Calculated properties

At the RPBE on PBEsol geometries level, Ar on Ir's site at the 1/2⟨110⟩ 60° dislocation in Ir (Fm-3m) (Burgers vector 1/2⟨110⟩, line along ⟨110⟩, glide plane (111), one defect per 8.1 Å of line) (remark: the same calculation in r2SCAN missed its lab check in other metals) shows a defect–dislocation binding energy, positive for attraction of 2.20 eV. According to RPBE-D3//r²SCAN+rVV10, atomic F adsorbed on α-cristobalite SiO2(101) with 4.9 F per nm² (coverage 0.61 per nm²) (remark: not checked against measurements; a bond of the surface opens) has an E_slab+ads − E_slab − E_ads,free of -1.03 eV and an adsorption energy using one-half the total energy of free F2 as the zero of -0.05 eV. At the r²SCAN + T-matrix and Boltzmann transport level, interstitial H (H_i) in zincblende boron phosphide ([defect] = 1×10²⁰ cm⁻³, q = -1, ignoring scattering from mobile carriers) (remark: this method missed its lab check on dopants that give free carriers) shows a lattice thermal conductivity suppression (1 − κL/κL,0) at room temperature of 38 % and a thermal resistivity increment ΔW (300 K) of 1.3 m K/kW. According to HISS, a N vacancy (V_N) in β-silicon nitride (P6_3/m, No. 176) (N site with 3 Si ligands, mean bond length 1.73 Å, net spin moment 0 μB when the charge is +1 and 1 μB when it is 0) (remark: from an extrapolated curve; such barriers missed their lab check, and real ones can be far lower) has a classical electron capture barrier at charge +1 from the configuration coordinate diagram of 0.83 eV. According to rev-vdW-DF2, MeSO3H adsorbed on bare RuO2(110) (coverage 0.85 per nm², reacted: split into CH3SO3 (on Ru) and H (on O), 1 O-H bond opened) has a shortest bond from adsorbate O to surface Ru of 2.10 Å. According to LC-ωPBE-D3(BJ)/SMD//B3LYP-D4, the aqueous cleavage of the Si-N bond of Si(NH2)F2-N(SiH3)2 (a cluster model of silicon nitride) by OH⁻ (3 further explicit waters, etchant at 1 mol/L, associative path) (remark: this method missed its lab check) has an Int3 adduct free energy vs. free reactants (25 °C) of -54.5 kJ mol⁻¹, a ΔG(INT4) vs. separated reactants (adduct, 25 °C) of 0.5 kJ mol⁻¹, a ΔG of TS5 (Si–N cleavage) vs. separated reactants at 25 °C of 9.1 kJ mol⁻¹ and a G_rel of the product complex (25 °C, reference: infinitely separated reactants) of -65.4 kJ mol⁻¹. According to r²SCAN-D4//ωB97X-D3(BJ), electron-impact ion-pair formation from gas-phase CF2BrI giving CF2Br⁺ and I⁻ (remark: not checked against measurements) has an Eth (thermochemical, 0 K) of 7.36 eV. According to r²SCAN+rVV10, HCl-dosed m-HfO2(-111), initially clean, at an uptake of 3.1 HCl nm⁻² (1.31 nm² supercell) (remark: a rebuilt layer, which a real surface needn't reach) has a mean QTAIM (Bader) atomic charge of added Cl bonded to 1 Hf of -0.71 e and a mean Cl-Hf bond distance for added Cl coordinated to 1 Hf of 2.503 Å. According to binary-encounter-Bethe (BEB) theory on Hartree-Fock orbitals with an ωB97M-V threshold, gaseous MoOS (name: oxosulfidomolybdenum) (remark: not checked against measurements; Hartree-Fock's electronic state may differ from DFT's) has a total electron ionization (EI) cross-section maximum of 9.47 Å² and an incident electron energy at maximum ionization cross section of 72 eV. According to harmonic transition-state theory on r²SCAN+rVV10//rev-vdW-DF2, the bond-breaking step that turns adsorbed CH3N(CH3)CH2CHN(CH)CH3 into adsorbed CH3N(CH3)CH2CHN(C)CH3 plus hydrogen adatom on Al/Co-terminated CoAl(110) (remark: the same calculation in rev-vdW-DF2 missed its lab check on barriers; the slab's lower magnetic state isn't used) has a log10 kf(200 °C) in s⁻¹ of 9.9, a log10 kf(300 °C) in s⁻¹ of 10.5, a log10 kf(400 °C) in s⁻¹ of 11.0 and a log10(k_rev/s⁻¹) at 300 °C, per site at unit coverages of 4.1. At the r²SCAN+rVV10 level, t-KNbO3(001) (space group P4mm) between Co-terminated CoAl(001) electrodes in short circuit (17 cation planes thick, ending in NbO2, CsCl-type CoAl strained to fit the film, abrupt single-domain model, at the interface that the polarization points away from) (remark: not checked against measurements) shows a number of contacts per unit area between film O and electrode Co atoms of 12.7 per nm², a shortest O(film)–Co(electrode) distance of 1.89 Å, a mean contact distance between the film's oxygen and the electrode's cobalt atoms of 1.89 Å, a number of contacts per unit area between film Nb and electrode Co atoms of 25.4 per nm², a shortest Nb(film)–Co(electrode) distance of 2.76 Å and a mean contact distance between the film's niobium and the electrode's cobalt atoms of 2.76 Å. According to LC-ωPBE-D3(BJ)/SMD//B3LYP-D4, the reaction in water from reactants H3PO4 and Si(OH)(OSiH3)2(NHSiH3) to products SiH3(NH2) and Si(OH)(OSiH3)2(OP(O)(OH)2) (non-ionized species at 1 mol·L⁻¹ in pure water, solvent not modeled explicitly) (remark: checked against only a few measurements) has a free energy of reaction ΔGr (T = 25 °C) of -30.9 kJ mol⁻¹. At the BEEF-vdW on rev-vdW-DF2 geometries level, an ordered monolayer of the thiol C11H24OS (R-SH → RS* + ½ H2, R = 11-hydroxyundecyl) on bare Cu(100) (4.51 molecules per nm², 2 per cell) (remark: this kind of calculation missed its lab check; without the metal adatoms that real thiolates bind; such changes were mostly too negative) shows a work function change upon coating of -1.71 eV. According to LDA, 2D GeS (monolayer, SnS prototype) (-4% in-plane biaxial strain, relaxed starting from a polar phase) (remark: not checked against measurements) has a VBM relative to the vacuum level above of -3.963 eV and a vacuum-aligned CBM (top-side vacuum reference) of -3.460 eV. At the rev-vdW-DF2 level, the sublimation Ga2(OSiMe3)2Cl4(s) → Ga2(OSiMe3)2Cl4(g) (hypothetical molecular crystal, P21/c, primitive cell containing 2 f.u., structure prototype: the Al analog) (remark: this method missed its lab check on differences between like compounds) shows a vibrational zero-point energy of the vapour relative to the solid of -3.4 kJ mol⁻¹. According to RPBE//r²SCAN+rVV10, the reaction HCl(g) → HCl(surface, split or whole) on initially bare AlN(10-10), after adsorbing 6.5 HCl per nm² (0.93 nm² cell) (remark: not checked against measurements) has a mean energy change of the reaction on going from zero to this coverage of -2.52 eV and a mean reaction energy between 4.3 nm⁻² and this coverage of -1.75 eV.